First-principles data

HSE06 gives lanthanum manganese gallium oxide (La3MnGa5O14) [P321] a high-frequency dielectric constant ε_∞ of 3.90, an optical refractive index of 1.97, a birefringence of 0.042, a normal-incidence reflectivity from ε_∞ of 0.107 and a clamped-ion polarisability of 34.9 Å³ per formula unit.
r2SCAN and r2SCAN+rVV10 predicts that NaYSe2 [R-3m] has a high-frequency dielectric constant ε_∞ of 5.42, an ε_ionic of 7.03, an optical refractive index of 2.33, a birefringence of 0.284, a normal-incidence reflectivity from ε_∞ of 0.159 and a clamped-ion polarisability of 14.3 Å³ per formula unit.